Calculated properties

r2SCAN predicts that Hf₂CSe in #160 has a D(E) averaged from about 0.2 eV below to about 0.2 eV above E_F of 0.121 states/eV per atom, a polarization-averaged intraband plasma energy of 2.110 eV, an intraband plasma frequency ω_p (E ∥ ab) of 2.267 eV, a free-carrier plasma energy in the c direction of 1.755 eV, a ρ_0λ averaged over transport directions of 50.37 10⁻¹⁶ Ω m² and a ρλ figure of merit for basal-plane transport of 45.01 10⁻¹⁶ Ω m².
r2SCAN predicts that ordered RbBa₀.₅Sr₀.₅I₃ in #146 has a static ε_r of 5.8.
SOGGA predicts that SrAuSi₃ in #107 has a volume of 18.8 Å^3/atom.
HSE06 gives Nb₄B₂SnS in #187 a D(E) averaged from about 0.2 eV below to about 0.2 eV above E_F of 0.316 states/eV per atom, an isotropic shear modulus μ (Hill approximation) of 110.0 GPa, a Hill-averaged Young's modulus of 274.2 GPa, an elastic constant C11 of 298.1 GPa, an elastic constant C12 of 106.6 GPa and an elastic constant C13 of 128.2 GPa.
HSE06 gives Ta₂VIr₃Rh₃Zn₃ in #44 a volume of 14.2 Å^3/atom.
PBEsol predicts that Fe2Si in P-3m1 (-0.5% biaxial strain in the (0001) plane) has a volume of 10.3 Å^3/atom.
PBEsol predicts that K₂AgSbO₄ in #82 (remark: without LO-TO splitting) has a highest Γ-point phonon frequency of 662 1/cm.
revTPSS predicts that Ba2OsH6 in Fm-3m has an E_f of -0.51 eV/atom.
PET-OMAD-S+D3(BJ) (machine-learned potential) predicts that InGaAlSb₃ in #44 has an E_f of -0.02 eV/atom.
r²SCAN+SOC predicts that Ta₂Mo in #69 has a volume of 17.1 Å^3/atom.
PET-OMAD-S (machine-learned potential) predicts that Sr₄PN₃ in #8 has a θ_D from the mean sound velocity of 286.7 K.
r²SCAN+rVV10 gives ZrMoSe₂Te₂ in #156 (remark: without LO-TO splitting) a highest Γ-point phonon frequency of 270 1/cm.